Calculated properties

cuprite Cu2O, sodium incorporated on the copper sublattice, charge 0, atom: Cu with 2 O at 1.83 to 1.84 Å, 3.1 Å from the defect
functional: r2SCAN ΔSCF
remark: such values missed their lab check, which had only other elements
core-level Cu 2p binding-energy shift (relative to the perfect crystal): 0.16 eV
initial-state part of the Cu 2p shift (relative to the perfect crystal): 0.09 eV
final-state (screening) part of the Cu 2p shift (relative to the perfect crystal): 0.07 eV

diamond cubic Si, defect pair of copper at an interstitial site and substitutional boron, charge 0, atom: Cu with 1 B at 2.10 Å and 9 Si at 2.47 to 2.90 Å, part of the defect
functional: HSE06 ΔSCF on r2SCAN geometries
remark: such values missed their lab check, which had only other elements; one k-point can split like atoms by about 0.3 eV
core-level Cu 2p binding-energy shift (relative to interstitial Cu at charge +1): -0.36 eV